| compound | space group | case | method | substitution energy E_sub [eV] |
|---|---|---|---|---|
| Ag2HPO4 | P3112 | Hg substituting for Ag (5-fold site), 1 in 6 | DFT-HSE06 | 0.87 |
| LaThPt4Si4 | #12 | As atom occupying a Si lattice site (AsSi) (site 2 of 2), substitution level 1/12 | DFT-r2SCAN | -0.43 |